The reaction O-[C4H12NSi]* + Ta(NMe2)5 → O-Ta(NMe2)4* + [C4H12NSi]NMe2 (Ta(NMe2)5 = pentakis(dimethylamido)tantalum) at a full inhibitor layer of bis(dimethylamino)dimethylsilane (bound by SiMe2(NMe2)2 + H* → SiC4H12N* + C2H7N; 2.1 per nm²), less one molecule per cell, on amorphous SiO2 with 4.1 OH per nm² (1.45 nm² cell, gas at 10 Pa) was studied in transition-state theory on r²SCAN+rVV10 (remark: not checked against measurements; from a constrained structure, not a true saddle; one patch of a glass that a learned potential made; the reference layer relaxed to a lower form; the slab has a lower form; with estimated vibrations), where its log10 of the net rate per site in s⁻¹, ignoring competing reactions (150 °C) equals -13.5, its log10 of the net rate per site in s⁻¹, ignoring competing reactions (250 °C) equals -11.2 and its log10 of the net rate per site in s⁻¹, ignoring competing reactions (350 °C) equals -9.6.